Calculated properties

| compound | system | functional | remark | dissociation energy at 0 K [eV] |
|---|---|---|---|---|
| gas-phase dissociation AlMe(NH2)2⁺ → Al(NH2)2⁺ + CH3 | - | ωB97M-V//ωB97X-D3(BJ) | not checked against measurements | 1.29 |
| gas-phase dissociation GaMe2(hfac)⁻ → GaMe(hfac)⁻ + CH3 | hfac: hexafluoroacetylacetonato | ωB97M-V//ωB97X-D3(BJ) | not checked against measurements; a ground state's spin is unsure | 3.34 |
| the gas-phase dissociation Ge(OH)⁻ → Ge⁻ + OH | - | ωB97M-V//ωB97X-D3(BJ) | not checked against measurements | 3.58 |
| gas-phase dissociation MgH(OEt)⁻ → Mg(OEt) + H⁻ | - | ωB97M-V//ωB97X-D3(BJ) | not checked against measurements | 2.42 |
| reaction SiCl4⁺(g) → SiCl3⁺(g) + Cl(g) | - | ωB97M-V//ωB97X-D3(BJ) | not checked against measurements | 1.11 |
| SeOF4⁻(g) → SeOF3⁻(g) + F(g) | - | ωB97M-V//ωB97X-D3(BJ) | not checked against measurements | 1.67 |
| gas-phase dissociation MoCl4(OEt)⁻ → MoCl4⁻ + OEt | - | ωB97M-V//ωB97X-D3(BJ) | not checked against measurements; a structure keeps a stray imaginary mode | 3.01 |
| formation of rearranged CH2C(O)OH⁺ from AcOH⁺ by H-atom loss in the gas phase | parent molecule: acetic acid | ωB97M-V//ωB97X-D3(BJ) | not checked against measurements | 1.89 |
| gas-phase dissociation GaCl2(OPh)⁺ → GaCl(OPh) + Cl⁺ | - | ωB97M-V//ωB97X-D3(BJ) | not checked against measurements | 8.98 |
| gas-phase dissociation GaMe2(OCH2CF3)⁻ → GaMe2 + OCH2CF3⁻ | - | ωB97M-V//ωB97X-D3(BJ) | not checked against measurements | 2.13 |
| gas-phase dissociation Co(OMe)2⁺ → Co(OMe) + OCH3⁺ (rearranged) | - | ωB97M-V//ωB97X-D3(BJ) | not checked against measurements; a ground state's spin is unsure; spin-contaminated | 2.27 |
| GeHI⁻(g) → GeI⁻(g) + H(g) | - | ωB97M-V//ωB97X-D3(BJ) | not checked against measurements | 2.79 |